Calculated properties

crystal; space group; theory; result
beta-Mn-type Mo3Re2C; -; DFT (r2SCAN); root-mean-square Fermi velocity 1.80 10⁵ m/s
ordered FeGa0.5Al0.5; I4/mmm; DFT (r2SCAN); root-mean-square Fermi velocity 4.65 10⁵ m/s
tetradymite-type Hf2PTe2; -; DFT (r2SCAN); "root-mean-square Fermi velocity 7.07 10⁵ m/s; mean plasma frequency within the layers in r2SCAN 4.65 eV"
CsCl-type YIr; -; DFT (r2SCAN); root-mean-square Fermi velocity 6.53 10⁵ m/s
A15 Zr3Au; Pm-3n; DFT (r2SCAN); root-mean-square Fermi velocity 3.38 10⁵ m/s
Y5Pt2; C2/c; DFT (r2SCAN); root-mean-square Fermi velocity 1.91 10⁵ m/s
Y3Ge4; Cmcm; DFT (r2SCAN); root-mean-square Fermi velocity 5.38 10⁵ m/s
Fe2BeSi; I4/mmm; DFT (r2SCAN); root-mean-square Fermi velocity 4.64 10⁵ m/s